Computed values

[r2SCAN] BaCuInSn₂ (space group #44): energy of formation = -0.44 eV/atom
[rigid-ion Morse (force field)] SrTiO₃ (strontium titanate) (space group #148), under biaxial strain of +3% in the (101̄0) plane: energy relative to the unstrained cell = 15.89 meV/atom, mean in-plane stress, positive in tension = 5.906 GPa
[HSE06] L12 Pt3In (space group Pm-3m), +3.6% uniaxial strain along [001], other dimensions held (remark: without LO-TO splitting): top optical phonon = 170 cm-1
[HSE12s] Mo2P3 (space group P-6m2) (remark: without LO-TO splitting): top optical phonon = 596 cm-1